Computed values

HfZrO₄ (P2₁), fluorine interstitial (Fᵢ), an ordered alloy by HSE06 (remark: a lower state may be missing; the guest may have taken a host atom's site; a charge may not be stable; the carriers may be the host's own; the host's gap may be too narrow; this method missed its lab check) => E(+2/+3) - E_VBM 0.36 eV, E_CBM - E(+2/+3) 5.38 eV, E(+1/+2) - E_VBM 0.55 eV, E_CBM - E(+1/+2) 5.20 eV
alpha-quartz SiO₂, vacancy-boron pair (V_O–B_Si), net spin 0 μB at charge +1 and 1 μB at charge 0, in a metastable form at charge 0 by HSE06 => E(0/+1) - E_VBM 5.21 eV, E_CBM - E(0/+1) 2.62 eV
β-Ga₂O₃ (C2/m), carbon interstitial (Cᵢ), net spin 0 μB at charge 0 and 1 μB at charge -1, in a metastable form at charge 0 by DD-r2SCAN => E(-1/0) - E_VBM 4.37 eV, E_CBM - E(-1/0) 1.17 eV
2H-MoS₂ (P6₃/mmc), aluminum interstitial (Alᵢ) by DD-RSH-CAM (remark: a charge may not be stable; a lower state may be missing; this method missed its lab check) => E(+2/+3) - E_VBM 0.08 eV, E_CBM - E(+2/+3) 1.38 eV
c-BN, hydrogen interstitial (Hᵢ), in its lowest form at each charge by HSE06 (remark: not checked against measurements) => E(0/+1) - E_VBM 3.96 eV, d(ET − EV)/dp, +1/0 level 7 meV/GPa, ∂(E_CBM − ε(+1/0))/∂P -3 meV/GPa
beta-Si₃N₄ (P6₃/m), germanium incorporated on the nitrogen sublattice (Ge_N), on the N site with 3 Si neighbours at a mean 1.73 Å, net spin 1 μB at charge +2 and 0 μB at charge +1 by r2SCAN (remark: one charge is never the lowest (negative U); one charge would lose its carrier to a band; this method missed its lab check) => E(+1/+2) - E_VBM -0.20 eV, E_CBM - E(+1/+2) 5.19 eV
orthorhombic GeSe, phosphorus incorporated on the germanium sublattice (P_Ge) by G0W0@r2SCAN + r2SCAN+rVV10 relaxation energies (remark: not converged with the cell's size; not checked against measurements) => E(-1/+1) - E_VBM 0.95 eV
α-Al₂O₃, chromium interstitial (Crᵢ) by HSE06 (remark: a lower state may be missing; less sure for a partly filled d or f shell; the host's gap may be too narrow; this method missed its lab check) => E(+1/+2) - E_VBM 5.71 eV, E_CBM - E(+1/+2) 2.40 eV, E(0/+1) - E_VBM 7.05 eV, E_CBM - E(0/+1) 1.06 eV